Computed values

Q: What does DFT (r2SCAN) give for SrZnTe$_2$ in P2$_1$/m, no. 11?
A: The volumetric mass density is 5.06 g/cm3, the energy relative to the most stable decomposition products is 56 meV/atom and the crystal binding energy relative to isolated atoms is 3.20 eV per atom.

Task: estimate the DFT (r2SCAN) result for ScAl3C3 in P63/mmc.
Answer: volumetric mass density 3.32 g/cm3, energy relative to the most stable decomposition products -83 meV/atom and crystal binding energy relative to isolated atoms 5.87 eV per atom

Q: What does DFT (r2SCAN) give for Fe$_2$HfSi in Fm$\bar{3}$m, no. 225?
A: The volumetric mass density is 10.54 g/cm3, the energy relative to the most stable decomposition products is 189 meV/atom and the crystal binding energy relative to isolated atoms is 5.41 eV per atom.

Q: What does DFT (r2SCAN) give for ZrMnNi in Amm2, no. 38?
A: The volumetric mass density is 7.45 g/cm3, the energy relative to the most stable decomposition products is 29 meV/atom, the crystal binding energy relative to isolated atoms is 4.82 eV per atom and the D(E$_F$) is 0.61 per eV per atom.

Task: estimate the r²SCAN+U result for Ti$_2$RuO$_5$ in Pmn2$_1$, no. 31.
Answer: volumetric mass density 5.35 g/cm3, energy relative to the most stable decomposition products 56 meV/atom and D(E$_F$) 0.12 per eV per atom

Task: estimate the DFT (r2SCAN) result for KTcO(AsO$_4$) in Pna2$_1$, no. 33.
Answer: volumetric mass density 4.07 g/cm3, energy relative to the most stable decomposition products -27 meV/atom and crystal binding energy relative to isolated atoms 4.73 eV per atom

Task: estimate the r²SCAN+rVV10 result for InAlSnO5 in P21/c.
Answer: volumetric mass density 5.89 g/cm3, energy relative to the most stable decomposition products 115 meV/atom and crystal binding energy relative to isolated atoms 5.28 eV per atom

Task: estimate the r²SCAN+rVV10 result for BaCuScTe3 in Cmcm.
Answer: volumetric mass density 6.00 g/cm3, energy relative to the most stable decomposition products -28 meV/atom and crystal binding energy relative to isolated atoms 4.38 eV per atom